crystal & space group & system & functional & remark & result & experimental value \\
\hline
pyrite-type cobalt phosphosulphide & - & - & PET-OMat-S+D3(BJ) (machine-learned potential) & - & enthalpy of formation -0.73 eV/atom & - \\
BaCdPt2In & F222 & - & r2SCAN+D3(BJ)-ATM & - & DOS within ~0.2 eV of EF 0.446 states/eV per atom & - \\
Mg2Cd3Se2S3 & Cm & - & PBEsol & - & atomic volume 25.1 Å³/atom & - \\
rhombohedral Al2As3In2P & R3m & +2.25% shear strain between [1-100] and [11-20] & HSE06 & - & computed direct band gap 1.420 eV; strain-induced change in total energy 1.623 meV atom⁻¹; stress in shear 0.926 GPa & - \\
Hg4Zn3Se2Te5 & R3m & - & PBEsol & - & minimum optical phonon frequency ω_min at the Γ point (imaginary modes negative) 15.27 cm^-1 & - \\
tetragonal HfTiZn & P4/nmm & - & MACE-MPA-0 (machine-learned potential) & - & enthalpy of formation -0.15 eV/atom & - \\
Fr2PIBr4 & I4mm & - & HSE06 & - & atomic volume 43.7 Å³/atom & - \\
zinc-blende beryllium telluride & - & - & PBEsol & - & relative permittivity εr (electronic contribution, averaged over directions) 7.535; directionally averaged long-wavelength refractive index 2.745; birefringence n∥ − n⊥ relative to the optic axis 0.000 & electronic permittivity 7 (zinc blende, 298 K, infrared reflection), refractive index 2.65 (at 589 nm) \\
tetragonal AuMgTa2 & P4/mmm & - & PET-OMat-S (machine-learned potential) & - & C44 94.24 GPa; Poisson's ratio (Voigt–Reuss–Hill average) 0.350; longitudinal sound speed in the polycrystalline material 3.665 km/s; S-wave velocity of the polycrystalline material 1.760 km/s; θD from the mean sound velocity 223.6 K & - \\
orthorhombic O4PtRu & Cmmm & at 6 GPa & optPBE-vdW & - & minimum optical phonon frequency ω_min at the Γ point (imaginary modes negative) -66.20 cm^-1 & - \\
orthorhombic HgS2Se2Zn3 & Cmm2 & - & HSE06 & - & atomic volume 22.9 Å³/atom & - \\
beta-NOTa & - & +2% biaxial strain in the (001) plane & r2SCAN & - & minimum optical phonon frequency ω_min at the Γ point (imaginary modes negative) 116.6 cm^-1; relative permittivity εr (electronic contribution, averaged over directions) 7.890; directionally averaged long-wavelength refractive index 2.809 & - \\
orthorhombic AlMoTaTi & Pmmm & - & PET-MAD-S 1.6 (machine-learned potential) & - & B0 155 GPa & - \\
Cd2WMoN4 & P-6m2 & on the lattice of Zn2WMoN4 & HSE06 & - & computed direct band gap 2.208 eV & - \\
D022 Ni3V & I4/mmm & - & WC & - & DOS within ~0.2 eV of EF 0.671 states/eV per atom; ⟨vF⟩ 2.711 10⁵ m/s & - \\
hexagonal Au3Cu2La & P6/mmm & - & PBEsol & - & B0 128 GPa & - \\
cubic F6MgTl2Zn & Fm-3m & - & N12 & - & electron band mass 0.50 mₑ & - \\
tetragonal gold monofluoride (AuF) & I41/amd & - & LDA & - & directional harmonic mean hole mass ⟨1/mh*⟩⁻¹ 0.748 mₑ & - \\
orthorhombic NbP2Ta & Pmm2 & +1.5% biaxial strain in the (010) plane & PET-OMat-S (machine-learned potential) & - & strain-induced change in total energy 6.742 meV atom⁻¹; average in-plane normal stress (+ tensile, − compressive) 4.402 GPa & - \\
tetragonal P2Rh3 & P-4m2 & - & LDA & doubtful: it includes the strain energy of another functional's geometry & enthalpy of formation -0.73 eV/atom & - \\
tetragonal LaOsSi3 & I4mm & - & PET-OMat-S (machine-learned potential) & without LO-TO splitting & highest optical phonon frequency at Γ 385 cm^-1 & - \\
alpha-oxygen & C2/m & at 3 GPa & PBEsol+D3(BJ) & without LO-TO splitting & highest optical phonon frequency at Γ 1609 cm^-1 & - \\
trigonal AsHKNa & P3m1 & - & PET-OMat-S (machine-learned potential) & - & enthalpy of formation -0.34 eV/atom & - \\
GaN & P42/mnm & - & RPA@r2SCAN & - & enthalpy of formation -0.58 eV/atom & GaN (P63mc): formation enthalpy -160 kJ/mol \\
NaLaTe2 & R-3m & - & rev-vdW-DF2 & - & electron band mass 0.50 mₑ & - \\
trigonal F6GeLiRb & P312 & +3.6% shear strain between [0001] and [1-100] & PBEsol & - & strain-induced change in total energy 0.886 meV atom⁻¹; stress in shear 0.506 GPa & - \\
monoclinic Mg4O5Zn & C2/m & - & SG4 & - & electron band mass 0.32 mₑ & - \\
tetragonal GaNi2Zn & P4/mmm & - & TM & - & DOS within ~0.2 eV of EF 0.521 states/eV per atom; ⟨vF⟩ 4.816 10⁵ m/s & - \\
monoclinic Se2SnSr & Cm & - & PBEsol & - & enthalpy of formation -1.26 eV/atom & - \\
cubic PZn2 & Fm-3m & - & r2SCAN+rVV10 & - & enthalpy of formation 0.10 eV/atom & - \\
Ti2RhCuAl2 & P-6m2 & - & MACE-MPA-0 (machine-learned potential) & - & minimum optical phonon frequency ω_min at the Γ point (imaginary modes negative) 42.67 cm^-1 & - \\
Sc3Ir2Sn3 & P-62m & - & MS2 & - & DOS within ~0.2 eV of EF 0.351 states/eV per atom & - \\